First-principles data

crystal  space group  case  method  surface energy γ [J m⁻²]
calcium terbium gallium telluride CaTbGaTe4  Pnma  (111) slab  r²SCAN+rVV10  0.5